Calculated properties

Formula & Case & Method & Remark & Bond length O-Al [Å] & Bond length O-B (to the adsorbate) [Å] \\
\hline
AlN(10-10), with one OH on each top Al and one H on each top N & surface O atom (bonded to Al, and to B of the adsorbate; 0.1 Å below the adsorbate-free surface's top heavy atom) beside intact adsorbed BCl3, coverage 1.08 per nm² & r²SCAN+rVV10 & the surface is metastable, as it has a lower form; a bond of the surface opens & 1.71 & 1.37 \\